DFT results

[r2SCAN+SOC] BaLa4 [I4/mmm], (101)-oriented surface, film 3.7 angstroms in thickness: density of states within about 0.2 eV of the Fermi energy = 2.092 states/eV per atom
[DFT (r2SCAN)] Cu2HfS3 [P21/m], (010)-oriented surface, film 7.3 angstroms in thickness: calculated minimum direct energy gap = 1.455 eV
[DFT (r2SCAN)] Mg2Hg2SeTe3 [Pm]: crystallographic density Dx = 5.760 g/cm^3, nearest-neighbor distance averaged over all atoms = 2.720 angstrom, unit cell dimension a = 7.420 angstrom, b = 4.538 angstrom, lattice constant c = 7.805 angstrom, conventional-cell β = 90.14 deg
[r2SCAN+SOC] RhInBi [F-43m], (110) surface, 11.4 Å film: surface energy per unit area = 0.75 J m⁻²
[DFT (PBEsol)] AgGa2S3I [P1], neutral I vacancy, 35-atom supercell: average displacement of first-nearest-neighbor atoms away from the defect site = -0.635 angstrom, maximum host-atom displacement Δr_max = 1.012 angstrom
[DFT (PBEsol)] FeCo5Ga4 [P4/mmm], (110)-oriented surface, film 8.0 angstroms in thickness: surface energy per unit area = 1.89 J m⁻²
[HISS+SOC] CaMg5Se6 [C2/m]: calculated bandgap energy = 3.38 eV
[DFT (LDA)] HfTi2N [Cmmm], Pb substituting for Ti, 1 in 18 (remark: doubtful: it includes the strain energy of another functional's geometry): substitutional energy = 3.22 eV
[optPBE-vdW] Sc2Pd2Sn [P4/mbm], Pb substituting for Sn, site fraction 1/6 (remark: doubtful: it includes the strain energy of another functional's geometry): substitutional energy = 0.53 eV
[mBEEF] WRuB4 [P-6m2], Mo substituting for W, site fraction 1/4 (remark: doubtful: it includes the strain energy of another functional's geometry): substitutional energy = -0.07 eV
[B1WC] Y3ScO6 [Cmc21]: calculated maximum gap around the Fermi energy = 5.231 eV, calculated electronic gap between occupied and empty levels = 5.231 eV
[PET-OMat-S (machine-learned potential)] Nb4O5 [P42/nmc], Mg substituting for Nb, site fraction 1/16: substitutional energy = -0.28 eV
[DFT (PBEsol)] HfZrCS [P-3m1], Se substituting for S, site fraction 1/8: density of states within about 0.4 eV of the Fermi energy = 0.209 states/eV per atom
[HSE12s] HP2-silicon disulfide, Ge substituting for Si (site 1 of 3), site fraction 1/12: calculated maximum gap around the Fermi energy = 3.773 eV, calculated electronic gap between occupied and empty levels = 3.773 eV
[MACE-MPA-0 (machine-learned potential)] Ag3PtCu2Al10 [Amm2]: K0 = 97 GPa
[DFT (r2SCAN)] Zr4TaC4 [I4/m], (100)-oriented surface, film 14.5 angstroms in thickness: WF = 3.21 eV
[PBEsol+DMFT] Mn6Rh5Pd [Cmmm], (010)-oriented surface, film 6.4 angstroms in thickness: largest persistent d-electron local moment in the paramagnet = 4.025 Bohr magnetons, max. instantaneous d moment = 4.113 Bohr magnetons
[DFT (r2SCAN)] Ti5WRu6 [Immm], (001)-oriented surface, film 6.5 angstroms in thickness (remark: doubtful): density of states within about 0.2 eV of the Fermi energy = 0.732 states/eV per atom
[MACE-MPA-0 (machine-learned potential)] Na4LiSbO5 [Cm]: polycrystalline shear wave velocity = 3.204 km s⁻¹, elastic Debye temperature θD = 447.2 K
[MACE-MPA-0 (machine-learned potential)] In3PAs2 [P-3m1] (remark: without LO-TO splitting): ω_max(Γ) = 186 cm⁻¹
[DFT (r2SCAN)] Mn2Co3Si [Cmmm]: magnetic moment = 1.52 μ_B/atom
[hybrid DFT (HSE06)] AuIn3 [Pmmn], (001)-oriented surface, film 18.1 angstroms in thickness (remark: doubtful): density of states within about 0.2 eV of the Fermi energy = 0.316 states/eV per atom
[r2SCAN+rVV10] Fe2CoNi4 [I4/mmm], (110)-oriented surface, film 8.7 angstroms in thickness: density of states within about 0.2 eV of the Fermi energy = 0.872 states/eV per atom, spin polarisation of the electronic states near the Fermi level = -69.70 %, maximum local spin moment = 3.245 Bohr magnetons
[DFT (PBEsol)] CaTi2In3Ga [Fmm2]: V/N = 20.4 Å^3/atom